Calculated properties

PET-MAD-S 1.6 (machine-learned potential) predicts that NbWV2Si4 in Pmm2 (remark: doubtful: it relaxed to a cell whose proportions differ from the given one's by over 8%) has a bulk elastic modulus of 178 GPa.
optPBE-vdW gives Bi2STeF2 in P3m1 a bulk elastic modulus of 37 GPa.
DFT-PBEsol gives Fr2Na6Te3Se in Fmm2 a bulk elastic modulus of 16 GPa.
DFT-PBEsol predicts that Pb2Ti3O8 in C2/m has a bulk elastic modulus of 95 GPa.